Calculated properties

Calculations on lanthanum germanide (La3Ge7) [Cmmm, no. 65] with DFT-r2SCAN yield an average QTAIM charge of La of 1.42 e and an average QTAIM charge of Ge of -0.61 e.
With DFT-r2SCAN, we obtain for Rh6GeB3 [P2_1/m, no. 11] an average QTAIM charge of Rh of -0.14 e, an average QTAIM charge of Ge of 0.42 e and an average QTAIM charge of B of 0.14 e.
With DFT-r2SCAN, we obtain for Sc4Co2IrCu [R-3m] an average QTAIM charge of Sc of 1.51 e, an average QTAIM charge of Co of -1.14 e, an average QTAIM charge of Ir of -2.37 e and an average QTAIM charge of Cu of -1.38 e.
Calculations on calcium rhodium arsenide (CaRhAs) [P2_13, no. 198] with DFT-r2SCAN yield an average QTAIM charge of Ca of 1.43 e, an average QTAIM charge of Rh of -0.81 e and an average QTAIM charge of As of -0.62 e.